When a surface Rh atom (bonded to 9 Rh, and to C of the adsorbate; 0.2 Å above the adsorbate-free surface's top heavy atom) beside reacted Cr(CO)6 (split into C4CrO4 (on Rh) and 2 × CO (on Rh)) on bare Rh(111) slab (adsorbate coverage of 1.01 per nm²) is calculated with r²SCAN ΔSCF on r²SCAN+rVV10 geometries (remark: its lab check passed, but had no case like this; other products may be lower), the BE(Rh 3d5/2) relative to the Fermi edge with single-line experimental calibration is 307.69 eV, the Rh 3d5/2 binding energy shift relative to the substrate peak is 0.47 eV, the Rh 3d5/2 initial-state shift vs. the substrate line is 0.07 eV and the Rh 3d5/2 core-level shift from the substrate line (final-state part only) is 0.40 eV.